Computed values

HSE06 on r²SCAN geometries run on hexagonal SiC (4H, P6₃mc) containing 7.6×10²⁰ Mg atoms/cm³ in place of 1.56% of the C atoms, ordered neutral dopant array, h-type site with 4 silicon neighbours, undoped r2SCAN cell, mirror (m) site symmetry, no spin-orbit coupling (remark: not checked against measurements; another form is close in energy, and other methods may prefer it) finished: share of the conduction band edge on Mg = 1.0 %, spin splitting of the conduction band edge (minority minus majority) = 0.052 eV